When Pb substituting for In (6-fold site) in Pd2In3 [P-3m1] (1 in 18) is calculated with DFT (r2SCAN), the lattice constant a is 4.569 Å, the lattice constant c is 5.573 Å, the mean distance from the doped site to its 6 nearest neighbours is 2.816 Å and the change in volume per atom is 0.922 %.
When LiCu<sub>2</sub>Ag<sub>2</sub>Zn<sub>4</sub> [Immm] is calculated with DFT (PBEsol), the density of states within about 0.4 eV of the Fermi level is 0.262 states/eV per atom and the energy of mixing from LiAg4Zn4 and LiCu4Zn4 in the I4/mmm structure is 25.74 meV/atom.
We ran DFT (r2SCAN) on Sb replacing As (next to 2 Ga and 2 In) in InGa<sub>3</sub>PAs<sub>3</sub> [P1] (sublattice concentration 1/12) and found that its lattice constant a is 4.056 Å, its lattice constant b is 7.049 Å, its lattice constant c is 7.061 Å, its mean distance from the doped site to its 4 nearest neighbours is 2.646 Å and its change in volume per atom is 1.540 %.
When Al<sub>3</sub>P<sub>2</sub>Sb [P-4m2] is calculated with SCAN+rVV10, the theoretical widest gap near the Fermi level is 0.859 eV and the theoretical gap between filled and empty levels is 0.859 eV.
We ran DFT (r2SCAN) on Pd substituting for Rh in MnRhCoGe [F-43m] (1 in 8) and found that its density of states within about 0.4 eV of the Fermi level is 0.271 states/eV per atom, its spin polarisation near the Fermi level is 68.68 %, its net spin moment of the cell is 41.29 μB and its largest spin moment on one atom is 3.662 μB.
We ran AM05 on ordered Sc<sub>2</sub>Te<sub>0.5</sub>Se<sub>2.5</sub> [C2] and found that its mean electron mass is 1.26 electron masses.
When the (100) surface of CsTlCu2Cl4 [I222] (14.7 Å film) is calculated with DFT-LDA, the ionization potential is 5.71 eV.
We ran MS-PBEl on ordered Zr<sub>0.5</sub>Ti<sub>0.5</sub>Ni<sub>2</sub> [Cmmm] and found that its density of states within about 0.4 eV of the Fermi level is 0.896 states/eV per atom.
We ran hybrid DFT (HSE06) on S replacing O (next to 2 Ge and 1 Hf) in HfSnGe<sub>2</sub>O<sub>8</sub> [Cmmm] (sublattice concentration 1/32) and found that its theoretical widest gap near the Fermi level is 2.731 eV and its theoretical gap between filled and empty levels is 2.731 eV.
We ran DFT (PBEsol) on BaPdAg<sub>2</sub>In<sub>4</sub> [R-3m] and found that its lowest optical phonon at the zone centre (negative if imaginary) is 44.50 cm⁻¹.
When Cl replacing S (site 2 of 8) in Ag<sub>2</sub>CdZn<sub>3</sub>Ga<sub>2</sub>S<sub>8</sub> [P1] (sublattice concentration 1/16) is calculated with r2SCAN+D3(BJ)-ATM, the substitution energy is 1.32 eV.
When a neutral missing Te atom (next to 4 Zn) in MgZn<sub>6</sub>Se<sub>5</sub>Te<sub>2</sub> [R3m] (42-atom cell, chemical potentials of the pure elements) is calculated with DFT (PBEsol), the defect formation energy is 2.66 eV.